Formula & Case & Theory & Remark & Result \\
\hline
an isolated pair of neutral Ar and Re atoms & lowest electronic state found, relative to the separate atoms & scalar-relativistic r²SCAN & not checked against measurements; lacks spin-orbit coupling, which matters here & V(r = 1.6 Å) 12.35 eV; V(r = 1.8 Å) 6.183 eV; V(r = 2 Å) 3.118 eV; V(r = 2.2 Å) 1.651 eV; V(r = 2.4 Å) 0.931 eV; V(r = 2.6 Å) 0.546 eV \\
isolated neutral B–Hg atom pair & lowest electronic state found, relative to the separate atoms & scalar-relativistic r²SCAN & not checked against measurements & V(r = 0.5 Å) 655.8 eV; V(r = 0.6 Å) 378.3 eV; V(r = 0.7 Å) 222.5 eV; V(r = 0.8 Å) 132.6 eV; V(r = 0.9 Å) 80.87 eV; V(r = 1 Å) 50.45 eV \\
isolated neutral Pd–Sn atom pair & lowest electronic state found, relative to the separate atoms & scalar-relativistic MP2 & not checked against measurements & V(r = 0.7 Å) 1067.0 eV; V(r = 0.8 Å) 636.8 eV; V(r = 0.9 Å) 399.9 eV; V(r = 1 Å) 257.5 eV; V(r = 1.1 Å) 167.7 eV; V(r = 1.2 Å) 108.6 eV \\
isolated neutral Co–W atom pair & lowest electronic state found, relative to the separate atoms & scalar-relativistic ωB97M-V & not checked against measurements; lacks spin-orbit coupling, which matters here & V(r = 1.6 Å) 3.618 eV; V(r = 1.8 Å) 0.649 eV; V(r = 2 Å) -0.485 eV \\
isolated neutral Ge–Rb atom pair & lowest electronic state found, relative to the separate atoms & scalar-relativistic MP2 & not checked against measurements & V(r = 0.4 Å) 3608.6 eV; V(r = 0.45 Å) 2573.7 eV; V(r = 0.5 Å) 1887.5 eV; V(r = 0.6 Å) 1074.4 eV; V(r = 0.7 Å) 595.7 eV; V(r = 0.8 Å) 352.0 eV \\
isolated neutral Mn–Fe atom pair & lowest electronic state found, relative to the separate atoms & scalar-relativistic PBE0 & not checked against measurements & V(r = 0.2 Å) 11807.9 eV; V(r = 0.25 Å) 7151.7 eV; V(r = 0.3 Å) 4584.9 eV; V(r = 0.35 Å) 3104.4 eV; V(r = 0.4 Å) 2198.7 eV; V(r = 0.45 Å) 1566.6 eV \\
isolated neutral Xe–Pb atom pair & lowest electronic state found, relative to the separate atoms & scalar-relativistic r²SCAN & not checked against measurements; lacks spin-orbit coupling, which matters here & V(r = 2 Å) 10.01 eV; V(r = 2.2 Å) 4.897 eV; V(r = 2.4 Å) 2.267 eV; V(r = 2.6 Å) 0.937 eV; V(r = 2.8 Å) 0.292 eV; V(r = 3 Å) 0.002 eV \\
isolated neutral Ne–Cs atom pair & lowest electronic state found, relative to the separate atoms & scalar-relativistic r²SCAN & not checked against measurements & V(r = 1.2 Å) 42.29 eV; V(r = 1.3 Å) 29.65 eV; V(r = 1.4 Å) 21.23 eV; V(r = 1.5 Å) 15.34 eV; V(r = 1.6 Å) 11.08 eV; V(r = 1.8 Å) 5.662 eV \\
isolated neutral Na–Ti atom pair & lowest electronic state found, relative to the separate atoms & scalar-relativistic MP2 & not checked against measurements & V(r = 0.4 Å) 1071.6 eV; V(r = 0.45 Å) 764.4 eV; V(r = 0.5 Å) 554.2 eV; V(r = 0.6 Å) 311.0 eV; V(r = 0.7 Å) 190.6 eV; V(r = 0.8 Å) 125.9 eV \\
isolated neutral K–Rh atom pair & lowest electronic state found, relative to the separate atoms & scalar-relativistic ωB97M-V & not checked against measurements & V(r = 2 Å) -0.219 eV; V(r = 2.2 Å) -0.607 eV \\
isolated neutral Cs–Os atom pair & lowest electronic state found, relative to the separate atoms & scalar-relativistic Hartree-Fock & not checked against measurements; lacks spin-orbit coupling, which matters here & V(r = 2 Å) 6.491 eV; V(r = 2.2 Å) 3.453 eV; V(r = 2.4 Å) 2.020 eV; V(r = 2.6 Å) 1.227 eV \\
an isolated pair of neutral Ca and Zn atoms & lowest electronic state found, relative to the separate atoms & scalar-relativistic MP2 & not checked against measurements & V(r = 0.2 Å) 11117.6 eV; V(r = 0.25 Å) 6788.5 eV; V(r = 0.35 Å) 2964.6 eV; V(r = 0.4 Å) 2108.7 eV; V(r = 0.45 Å) 1547.6 eV; V(r = 0.5 Å) 1119.6 eV \\
isolated neutral Be–Mg atom pair & lowest electronic state found, relative to the separate atoms & scalar-relativistic r²SCAN & not checked against measurements & V(r = 2 Å) 1.143 eV; V(r = 2.2 Å) 0.469 eV; V(r = 2.4 Å) 0.048 eV; V(r = 2.6 Å) -0.143 eV \\
an isolated pair of neutral Li and Zn atoms & lowest electronic state found, relative to the separate atoms & scalar-relativistic Hartree-Fock & not checked against measurements & V(r = 2.2 Å) 0.731 eV; V(r = 2.4 Å) 0.395 eV; V(r = 2.6 Å) 0.212 eV \\
isolated neutral Y–Ag atom pair & lowest electronic state found, relative to the separate atoms & scalar-relativistic r²SCAN & not checked against measurements & V(r = 1.3 Å) 52.68 eV; V(r = 1.4 Å) 34.34 eV; V(r = 1.5 Å) 22.40 eV; V(r = 1.6 Å) 14.49 eV; V(r = 1.8 Å) 5.729 eV; V(r = 2 Å) 1.628 eV \\
isolated neutral Ti–Pb atom pair & lowest electronic state found, relative to the separate atoms & scalar-relativistic PBE0 & not checked against measurements & V(r = 0.7 Å) 768.8 eV; V(r = 0.8 Å) 463.2 eV; V(r = 0.9 Å) 291.8 eV \\